Computed values

[r2SCAN+rVV10] Ba2CdSe3 [Pnma]: density ρ = 5.56 g/cc, E_compound − E_competing phases = -30 meV per atom, cohesive energy = 4.18 eV per atom
[HSEsol] Ca₇Ag₁₆SnTe₁₆ [P-3m1, No. 164]: density ρ = 6.50 g/cc, E_compound − E_competing phases = 1 meV per atom
[r2SCAN+rVV10] NaZr₄Se₈ [R-3m, No. 166]: density ρ = 4.97 g/cc, E_compound − E_competing phases = -2 meV per atom, cohesive energy = 5.16 eV per atom, DOS at the Fermi level = 0.36 per eV per atom
[DFT-r2SCAN] Ca₂Ga₃ [Cmcm, No. 63]: density ρ = 3.96 g/cc, E_compound − E_competing phases = 17 meV per atom, cohesive energy = 3.10 eV per atom, DOS at the Fermi level = 0.54 per eV per atom
[DFT-r2SCAN] Mg2C [Fm-3m]: density ρ = 2.54 g/cc, cohesive energy = 3.53 eV per atom [measured: density = 2.503 g/cm³ (cubic)]
[r2SCAN+rVV10] NaTeF5 [Pnma]: density ρ = 3.97 g/cc, E_compound − E_competing phases = -40 meV per atom, cohesive energy = 3.70 eV per atom
[optB86b-vdW] 1T-chromium diselenide: density ρ = 5.85 g/cc, E_compound − E_competing phases = 26 meV per atom, DOS at the Fermi level = 0.57 per eV per atom
[r2SCAN+rVV10] MgIn₂Se₄ (magnesium indium selenide) [Fd-3m, No. 227]: density ρ = 5.26 g/cc, E_compound − E_competing phases = 10 meV per atom, cohesive energy = 3.47 eV per atom
[DFT-r2SCAN] La2Ni3Zn [Fmmm]: density ρ = 7.19 g/cc, E_compound − E_competing phases = 49 meV per atom, cohesive energy = 4.16 eV per atom, DOS at the Fermi level = 0.95 per eV per atom
[r2SCAN+rVV10] AgCd₂GaSe₄ [I-42m, No. 121]: density ρ = 5.65 g/cc, cohesive energy = 3.08 eV per atom [measured: AgCd2GaSe4 (orthorhombic wurtzite superstructure): density = 5.763 g/cm³ (calculated from lattice parameters)]
[r2SCAN+rVV10] YSc2O4 [Cmcm]: density ρ = 4.90 g/cc, E_compound − E_competing phases = 16 meV per atom, cohesive energy = 7.17 eV per atom, DOS at the Fermi level = 0.14 per eV per atom
[DFT-r2SCAN] Zr7TcO16 [P1]: density ρ = 6.01 g/cc, E_compound − E_competing phases = 51 meV per atom, cohesive energy = 7.25 eV per atom
[DFT-r2SCAN] zinc-blende beryllium polonide: density ρ = 7.16 g/cc, E_compound − E_competing phases = -115 meV per atom, cohesive energy = 3.11 eV per atom [measured: density = 7.3 g/cm³ (sphalerite)]
[DFT-r2SCAN] MgSn(BO₃)₂ [R-3, No. 148]: density ρ = 4.51 g/cc, E_compound − E_competing phases = -22 meV per atom, cohesive energy = 5.95 eV per atom
[DFT-r2SCAN] Sc₆MgRu₅ [Immm, No. 71]: density ρ = 6.49 g/cc, E_compound − E_competing phases = 11 meV per atom, cohesive energy = 5.30 eV per atom, DOS at the Fermi level = 0.57 per eV per atom
[r2SCAN+rVV10] Y₅Co₂B₆ [R-3m, No. 166]: density ρ = 5.35 g/cc, E_compound − E_competing phases = -14 meV per atom, cohesive energy = 5.88 eV per atom, DOS at the Fermi level = 0.36 per eV per atom